Simulation summary

Pt3CoO6 (Cmmm), under 8 GPa pressure / r²SCANh (remark: not the ground state) / magnetic moment: 0.30 μ_B/atom